First-principles data

amorphous In-Ga-O with In:Ga = 1:5, Ga atom (neighbours O at 1.86, 1.87, 1.88 and 1.92 Å; nearest metal Ga at 3.01 Å; 2.22 Å from the defect) at an O vacancy (charge +1; the missing O was bonded to 1 In and 3 Ga; nearest metals Ga at 1.9 Å, Ga at 2.2 Å, Ga at 2.3 Å, In at 2.5 Å and Ga at 3.4 Å) / LAK on r²SCAN geometries (remark: a learned potential made the glass; this form is never the stable one in HSE06) / net s spin on the atom (in its PAW sphere) 0.008 electrons / net p spin on the atom (in its PAW sphere) 0.007 electrons / net d spin on the atom (in its PAW sphere) 0.005 electrons
reduced-density amorphous InGaZnO₄ (ρ = 5.53 g cm⁻³), In atom (neighbours O at 2.05, 2.08, 2.11, 2.16 and 2.22 Å; nearest metal Ga at 3.00 Å; 5.55 Å from the defect) at an O vacancy (charge +1; the missing O was bonded to 2 In and 1 Ga; nearest metals In at 2.0 Å, In at 2.2 Å, Ga at 2.8 Å, Zn at 3.8 Å and Zn at 4.0 Å) / HSE06 on r²SCAN geometries (remark: a learned potential made the glass; this form is never the stable one in HSE06) / net s spin on the atom (in its PAW sphere) 0.001 electrons / net p spin on the atom (in its PAW sphere) 0.001 electrons / net d spin on the atom (in its PAW sphere) 0.001 electrons
amorphous 1:3:2 indium-gallium-zinc oxide, H atom (neighbours Zn at 1.79 Å (which has 4 O), Ga at 1.95 Å (5 O); nearest O at 2.37 and 2.49 Å) at interstitial H (charge 0; as H on metal; nearest metals Zn at 1.8 Å, Ga at 1.9 Å, Ga at 2.8 Å, Ga at 2.8 Å and Zn at 3.1 Å) / r²SCAN (remark: a learned potential made the glass; this form is never the stable one in HSE06) / net s spin on the atom (in its PAW sphere) 0.194 electrons
amorphous In-Ga-Zn oxide (In:Ga:Zn = 1:4:1), In atom (neighbours O at 2.09, 2.13, 2.15, 2.20 and 2.28 Å; nearest metal Zn at 3.10 Å; 7.05 Å from the defect) at an O vacancy holding one H (charge 0; as H on metal; the missing O was bonded to 1 In and 3 Ga; nearest metals Ga at 1.8 Å, Ga at 2.0 Å, Ga at 2.4 Å, In at 2.5 Å and Ga at 3.3 Å) / LAK on r²SCAN geometries (remark: a learned potential made the glass; this form is never the stable one in HSE06) / net s spin on the atom (in its PAW sphere) 0.005 electrons / net p spin on the atom (in its PAW sphere) 0.003 electrons / net d spin on the atom (in its PAW sphere) 0.000 electrons